First-principles data

BeAl2SiN4 (I-42m) by derived from the RPA on the volume (on r²SCAN's orbitals) -> density by the RPA 3.217 g/cm³
B2 ScPt (Pm-3m) by derived from the RPA on the volume (on r²SCAN's orbitals) -> density by the RPA 11.29 g/cm³
BeIn2Te4 (I-4) by derived from the RPA on the volume (on r²SCAN's orbitals) -> density by the RPA 5.67 g/cm³
UNbC2 (R-3m) by derived from the RPA on the volume (on r²SCAN's orbitals) -> density by the RPA 11.84 g/cm³
Au2GeSeS2 (Cmc2_1) by derived from the RPA on the volume (on r²SCAN's orbitals) -> density by the RPA 7.16 g/cm³
NaSnS2 (R-3m) by derived from the RPA on the volume (on PBEsol's orbitals) -> density by the RPA 3.94 g/cm³
LaCu4Al (Cmmm) by derived from the RPA on the volume (on r²SCAN's orbitals) -> density by the RPA 7.08 g/cm³
Mg3(BO3)(OH)2F (Pm) by derived from the RPA on the volume (on r²SCAN's orbitals) -> density by the RPA 2.847 g/cm³
CrB-type ScSi by derived from the RPA on the volume (on r²SCAN's orbitals) -> density by the RPA 3.37 g/cm³; vs lab value: density 3.363 g/cm³ (X-ray)
BaAg2GeTe4 (I222) by derived from the RPA on the volume (on r²SCAN's orbitals) -> density by the RPA 6.039 g/cm³
BaMgSe2 (Cmcm) by derived from the RPA on the volume (on r²SCAN's orbitals) -> density by the RPA 4.51 g/cm³
Sr3Ga(BO3)3 (R-3) by derived from the RPA on the volume (on r²SCAN's orbitals) -> density by the RPA 4.59 g/cm³
SrBe3O4 (P-62c) by derived from the RPA on the volume (on r²SCAN's orbitals) -> density by the RPA 3.65 g/cm³
beta-NaFeO2-type MgSiN2 by derived from the RPA on the volume (on r²SCAN's orbitals) -> density by the RPA 3.138 g/cm³; vs lab value: density 3140 kg/m³ (ceramic, 300 K)
FeCo4Al (P3m1) by derived from the RPA on the volume (on r²SCAN's orbitals) -> density by the RPA 7.66 g/cm³
SrAl2O4 (P21) by derived from the RPA on the volume (on r²SCAN's orbitals) -> density by the RPA 3.54 g/cm³